Within HSE06 on r2SCAN+rVV10 geometries, P21/c HfO2 with 6.25% of the cations replaced by Er, charge-balanced by O vacancies at 1.56% site concentration (0 GPa, Hf30Er2O63 quasirandom supercell, single configuration) (remark: not checked against measurements; 4f levels left out) is found to have a HOMO energy relative to the polar Pca2_1 phase, anion-aligned of 0.05 eV and a CBO with respect to the polar Pca21 phase, aligned at the anions of 0.45 eV.